{"formula": "Rb2Mg3Te4", "sg": "Pm", "xc": "r²SCAN+rVV10", "bulk modulus K [GPa]": 20}
{"formula": "O3Zr2", "sg": "P-4m2", "xc": "r2SCAN", "ω_log (r2SCAN) [meV]": 30.4, "London magnetic penetration depth of the defect-free crystal from r2SCAN [nm]": 113, "r2SCAN superconducting coherence length in the clean limit [nm]": 1509, "λ⟨ω²⟩ (r2SCAN) [meV²]": 520}
{"formula": "BaCuRb2", "sg": "P-3m1", "xc": "LDA", "shear modulus [GPa]": 3, "Young modulus [GPa]": 9}
{"formula": "As4Ba3KV", "sg": "P-43n", "xc": "r2SCAN", "ρ_calc [g/cm^3]": 4.43, "signed distance to the hull of all other phases (positive above) [meV per atom]": 8, "cohesive energy of the solid [eV atom⁻¹]": 3.64}
{"formula": "Sc2TiB4N", "sg": "R3m", "xc": "r2SCAN", "bulk modulus K [GPa]": 219}
{"formula": "cubic antiperovskite Mg3NSb", "xc": "r2SCAN", "formation energy from the elements [eV atom⁻¹]": -0.8}
{"formula": "KNiO2", "sg": "C2/m", "xc": "r²SCAN+U", "ρ_calc [g/cm^3]": 3.14}
{"formula": "Al2AsCuSe2", "sg": "I-4m2", "xc": "HSE06 with independent particles", "electronic dielectric constant ε_∞ (HSE06, IPA)": 6.55, "α_HSE06(248 nm) [per μm]": 79.28}